Within r2SCAN+rVV10, the reaction P-O + CH3OH → P-OCH3 + H-O of one molecule with one P-O bond in Si28B6P4O75 glass (a borophosphosilicate with Si, B and P in the atomic proportions 14:3:2) (one 1.58 Å bond selected for a low-lying TS, attacked P [4 O], leaving O [1 P, 1 Si], angle 137° to the bond, at the saddle point) (remark: the glass is a bond-switching model; other bonds change too; the highest of 2 saddles; the H passes by way of another atom; a higher saddle may lie on the way) is found to have a Bader charge on the attacked P atom of 3.76 e, a net atomic charge of the leaving O from Bader analysis of -1.51 e, a q_Bader(O of the molecule) of -1.36 e and a Bader charge on the transferred H atom of 0.68 e.